Simulation summary

* LiOsSnTa (space group F-43m, #216): MS0 cell volume per atom 15.4 Å³ per atom